Calculated properties

KFe2Mo2O10H3 in C2/m
functional: r2SCAN+U shifted to the HSE06 gap
refractive index at 589 nm for light polarized along b: 1.98
principal refractive index at 589 nm (axis inclined 20° to c): 2.01
principal refractive index at 589 nm (46° from a): 2.10

C8H9BrN2O4 in P-1
functional: r2SCAN+rVV10 shifted to the HSE06 gap
RI at 589 nm (vibration direction 32° from b): 1.63
principal refractive index at 589 nm (axis inclined 28° to c): 1.79
principal refractive index at 589 nm (4° from a): 1.84

CsScP2Se4S3 in C2
functional: r2SCAN+rVV10 shifted to the HSE06 gap
refractive index at 589 nm for light polarized along b: 2.44
refractive index at 589 nm for light polarized nearly perpendicular to the ab plane: 2.45
principal refractive index at 589 nm (4° from a): 2.62

Ba2HoUO6 in I4/m
functional: r2SCAN+U shifted to the HSE06 gap
refractive index at 589 nm (E ⊥ c): 2.01
n (E ∥ c, λ = 589 nm): 2.04

Na5IO4Cl2 in Amm2
functional: r2SCAN shifted to the HSE06 gap
refractive index along the a axis at 589 nm: 1.64
refractive index at 589 nm for light polarized along b: 1.70
n (E ∥ c, λ = 589 nm): 1.56

Na3LiPu2O6 in C2/m
functional: r2SCAN shifted to the HSE06 gap
refractive index at 589 nm for light polarized nearly perpendicular to the ab plane: 1.82
refractive index at 589 nm for light polarized along b: 2.06
principal refractive index at 589 nm (6° from a): 2.17

NaAcCd2O4 in I4/mmm
functional: r2SCAN shifted to the HSE06 gap
refractive index at 589 nm (E ⊥ c): 2.26
n (E ∥ c, λ = 589 nm): 2.38

RbPbTiCl6 in P1
functional: r2SCAN+U+rVV10 shifted to the HSE06 gap
principal refractive index at 589 nm (15° from a): 1.91
RI at 589 nm (vibration direction 51° from b): 1.97
principal refractive index at 589 nm (axis inclined 27° to c): 2.01

CsCa2Cr2H11 in I4/mmm
functional: r2SCAN shifted to the HSE06 gap
refractive index at 589 nm (E ⊥ c): 1.88
n (E ∥ c, λ = 589 nm): 1.89

Y2Ag2Te3S in Cm
functional: r2SCAN+rVV10 shifted to the HSE06 gap
principal refractive index at 589 nm (axis inclined 8° to c): 3.55
refractive index at 589 nm for light polarized along b: 3.67
index of refraction at 589 nm approximately perpendicular to the bc-plane: 3.71

TlPbO2Br in P21/m
functional: r2SCAN+rVV10 shifted to the HSE06 gap
refractive index at 589 nm for light polarized along b: 2.47
principal refractive index at 589 nm (38° from a): 2.63
principal refractive index at 589 nm (axis inclined 48° to c): 2.84

C24H16Br4Cu2FeN8 in P-1
functional: r2SCAN+rVV10 shifted to the HSE06 gap
principal refractive index at 589 nm (22° from a): 1.79
RI at 589 nm (vibration direction 20° from b): 2.02
principal refractive index at 589 nm (axis inclined 27° to c): 2.15

NaTlBe2F6 in C2/c
functional: r2SCAN shifted to the HSE06 gap
principal refractive index at 589 nm (6° from a): 1.54
refractive index at 589 nm for light polarized along b: 1.54
refractive index at 589 nm for light polarized nearly perpendicular to the ab plane: 1.55

Er2OS2 in P2_1/c
functional: r2SCAN shifted to the HSE06 gap
principal refractive index at 589 nm (47° from a): 2.41
principal refractive index at 589 nm (axis inclined 38° to c): 2.49
refractive index at 589 nm for light polarized along b: 2.49

CsCoBr4 in I4_122
functional: r2SCAN+U+rVV10 shifted to the HSE06 gap
refractive index at 589 nm (E ⊥ c): 1.99
n (E ∥ c, λ = 589 nm): 2.21

Ac2PaPuN6 in P2_1/c
functional: r2SCAN shifted to the HSE06 gap
principal refractive index at 589 nm (10° from a): 3.61
refractive index at 589 nm for light polarized along b: 3.62
refractive index at 589 nm for light polarized nearly perpendicular to the ab plane: 3.67

Y2TiMoO8 in I-4
functional: r2SCAN shifted to the HSE06 gap
refractive index at 589 nm (E ⊥ c): 2.25
n (E ∥ c, λ = 589 nm): 2.14

KCr2Cl6 in P-31m
functional: r2SCAN+U+rVV10 shifted to the HSE06 gap
refractive index at 589 nm (E ⊥ c): 1.82
n (E ∥ c, λ = 589 nm): 1.86

C10H15ClCuN2O2S in P-1
functional: r2SCAN+rVV10 shifted to the HSE06 gap
principal refractive index at 589 nm (18° from a): 1.58
RI at 589 nm (vibration direction 35° from b): 1.81
principal refractive index at 589 nm (axis inclined 44° to c): 1.88

C9H6BrNO2 in P2_1/c
functional: r2SCAN+rVV10 shifted to the HSE06 gap
principal refractive index at 589 nm (4° from a): 1.54
refractive index at 589 nm for light polarized along b: 2.00
refractive index at 589 nm for light polarized nearly perpendicular to the ab plane: 2.14

RbLiNp2Se4 in Cmcm
functional: r2SCAN+rVV10 shifted to the HSE06 gap
refractive index along the a axis at 589 nm: 2.28
refractive index at 589 nm for light polarized along b: 2.67
n (E ∥ c, λ = 589 nm): 2.58

K2RhO2F in P-3m1
functional: r2SCAN shifted to the HSE06 gap
refractive index at 589 nm (E ⊥ c): 2.21
n (E ∥ c, λ = 589 nm): 1.87

ScInWO6 in P-31c
functional: r2SCAN shifted to the HSE06 gap
refractive index at 589 nm (E ⊥ c): 2.29
n (E ∥ c, λ = 589 nm): 2.17

K2Ba2NpO6 in C2/m
functional: r2SCAN shifted to the HSE06 gap
refractive index n for 589 nm light polarised normal to (001): 1.73
refractive index along the a axis at 589 nm: 1.81
refractive index at 589 nm for light polarized along b: 1.84